DFT results

We ran MACE-MPA-0 (machine-learned potential) on ZnHg3MgS5 in #160 and found that its VRH shear modulus G is 17.40 GPa, its VRH Young's modulus is 47.00 GPa, its second-order elastic constant C11 is 78.92 GPa, its second-order elastic constant C12 is 38.52 GPa, its second-order elastic constant C13 is 36.37 GPa and its second-order elastic constant C33 is 92.32 GPa.
We ran PBEsol on In3Ag3TeSe5 in #8 and found that its crystallographic density Dx is 7.340 g/cm³, its mean nearest-neighbor separation is 2.743 Å, its a-axis lattice constant is 6.908 Å, its b-axis length is 11.96 Å, its c is 6.924 Å and its angle between the a and c axes of the conventional cell is 109.7 deg.
We ran r2SCAN on Pb3Mn2Se2Te3 in #160 (remark: not the ground state) and found that its hole effective mass mh* harmonically averaged over directions is 0.140 m_e and its maximum site-projected spin moment is 4.654 μ_B.
When skippenite (Bi2Se2Te) ((0001) plane strained biaxially by +1.5%) is calculated with SCAN+rVV10, the strain-induced change in total energy is 2.946 meV per atom and the half-trace of the in-plane stress tensor (compression negative) is 1.062 GPa.